Simulation summary

r2SCAN meta-GGA run on amorphous oxide with a metal composition of In:Ga:Zn = 3:2:1, O atom (bonded to 1 In, 2 Ga and 1 Zn; 3.03 Å from the defect) at interstitial H (charge -1; as a hydroxyl; nearest metals Ga at 2.4 Å, Ga at 2.5 Å, Zn at 2.5 Å, In at 2.7 Å and In at 2.7 Å) (remark: not checked against measurements; a learned potential made the glass; it may ionize in a larger cell; metals trap two of the electrons, and in HSE06 such forms are almost never as stable as charge +1; without the cell's charged background, about 0.2 eV higher per unit of positive charge; with the core hole its sign may differ) finished: O 1s BE shift (initial state only) vs. mean O BE of the defect-free film = 0.69 eV, O 1s binding energy shift in the initial-state approximation, relative to the same atom without the defect = 0.06 eV
r2SCAN meta-GGA run on a-InGaO (In:Ga = 1:2), O atom (bonded to 1 In and 2 Ga; 3.77 Å from the defect) at interstitial H (charge +1; as a hydroxyl; nearest metals Ga at 2.3 Å, Ga at 2.7 Å, In at 2.7 Å, Ga at 2.8 Å and Ga at 2.9 Å) (remark: not checked against measurements; a learned potential made the glass; includes a lasting rearrangement of the glass; without the cell's charged background, about 0.2 eV higher per unit of positive charge; with the core hole its sign may differ) finished: O 1s BE shift (initial state only) vs. mean O BE of the defect-free film = -0.10 eV, O 1s binding energy shift in the initial-state approximation, relative to the same atom without the defect = -0.03 eV
r2SCAN meta-GGA run on InGaZnO4 with an amorphous structure, O atom (bonded to 1 In and 2 Ga; to 1 In, 2 Ga and 1 Zn without the defect; 2.75 Å from the defect) at an O vacancy holding one H (charge -1; as H on metal; the missing O was bonded to 1 In, 1 Ga and 1 Zn; nearest metals Zn at 1.7 Å, In at 1.9 Å, Ga at 2.3 Å, Ga at 2.6 Å and Ga at 3.1 Å) (remark: not checked against measurements; a learned potential made the glass; it may ionize in a larger cell; metals trap two of the electrons, and in HSE06 such forms are almost never as stable as charge +1; without the cell's charged background, about 0.2 eV higher per unit of positive charge; with the core hole its sign may differ) finished: O 1s BE shift (initial state only) vs. mean O BE of the defect-free film = 0.08 eV, O 1s binding energy shift in the initial-state approximation, relative to the same atom without the defect = -0.06 eV
r2SCAN meta-GGA run on Ga2O3 with an amorphous structure, O atom (bonded to 3 Ga; 3.66 Å from the defect) at an O vacancy holding one H (charge +1; as H on metal; the missing O was bonded to 3 Ga; nearest metals Ga at 1.9 Å, Ga at 2.2 Å, Ga at 2.2 Å, Ga at 3.2 Å and Ga at 3.4 Å) (remark: not checked against measurements; a learned potential made the glass; without the cell's charged background, about 0.2 eV higher per unit of positive charge; with the core hole its sign may differ) finished: O 1s BE shift (initial state only) vs. mean O BE of the defect-free film = 0.57 eV, O 1s binding energy shift in the initial-state approximation, relative to the same atom without the defect = 0.12 eV
r2SCAN meta-GGA run on amorphous Ga-Zn oxide (Ga:Zn = 1:2), O atom (bonded to 1 Ga and 3 Zn; 3.09 Å from the defect) at an O vacancy holding two H (charge 0; as two H on metals; the missing O was bonded to 1 Ga and 3 Zn; nearest metals Ga at 1.7 Å, Zn at 2.2 Å, Zn at 2.4 Å, Zn at 2.5 Å and Zn at 3.3 Å) (remark: not checked against measurements; a learned potential made the glass; includes a lasting rearrangement of the glass; with the core hole its sign may differ) finished: O 1s BE shift (initial state only) vs. mean O BE of the defect-free film = 0.71 eV, O 1s binding energy shift in the initial-state approximation, relative to the same atom without the defect = 0.35 eV
r2SCAN meta-GGA run on amorphous oxide with a metal composition of In:Ga:Zn = 1:4:1, O atom (bonded to 1 In, 1 Ga and 1 Zn; 2.66 Å from the defect) at interstitial H (charge +1; as a hydroxyl; nearest metals Ga at 2.4 Å, In at 2.8 Å, Ga at 2.8 Å, Ga at 3.0 Å and In at 3.1 Å) (remark: not checked against measurements; a learned potential made the glass; without the cell's charged background, about 0.2 eV higher per unit of positive charge; with the core hole its sign may differ) finished: O 1s BE shift (initial state only) vs. mean O BE of the defect-free film = -0.23 eV, O 1s binding energy shift in the initial-state approximation, relative to the same atom without the defect = 0.19 eV
r2SCAN meta-GGA run on a-InZnO (In:Zn = 2:1), O atom (bonded to 3 In and 1 Zn; 3.96 Å from the defect) at an O vacancy (charge +2; the missing O was bonded to 3 In and 1 Zn; nearest metals In at 2.3 Å, In at 2.5 Å, In at 2.6 Å, In at 2.8 Å and Zn at 2.9 Å) (remark: not checked against measurements; a learned potential made the glass; includes a lasting rearrangement of the glass; without the cell's charged background, about 0.2 eV higher per unit of positive charge; with the core hole its sign may differ) finished: O 1s BE shift (initial state only) vs. mean O BE of the defect-free film = -0.21 eV, O 1s binding energy shift in the initial-state approximation, relative to the same atom without the defect = -0.18 eV
r2SCAN meta-GGA run on a-GaZnO (Ga:Zn = 1:5), O atom (bonded to 1 Ga and 3 Zn; 3.10 Å from the defect) at an O vacancy (charge 0; the missing O was bonded to 4 Zn; nearest metals Zn at 1.5 Å, Zn at 1.8 Å, Zn at 1.9 Å, Zn at 2.5 Å and Zn at 3.3 Å) (remark: not checked against measurements; a learned potential made the glass; with the core hole its sign may differ) finished: O 1s BE shift (initial state only) vs. mean O BE of the defect-free film = 0.18 eV, O 1s binding energy shift in the initial-state approximation, relative to the same atom without the defect = 0.04 eV